InGaZnO4 in the amorphous state, O atom (bonded to 1 In, 1 Ga and 2 Zn; 3.96 Å from the defect) at an O vacancy holding one H (charge +1; as H on metal; the missing O was bonded to 1 In, 1 Ga and 2 Zn; nearest metals Zn at 2.1 Å, Ga at 2.1 Å, In at 2.1 Å, Zn at 2.3 Å and Zn at 3.3 Å)
functional: LAK on r2SCAN geometries
remark: such values missed their lab check; a learned potential made the glass
nuclear quadrupole coupling constant C_Q of ¹⁷O: -2.25 MHz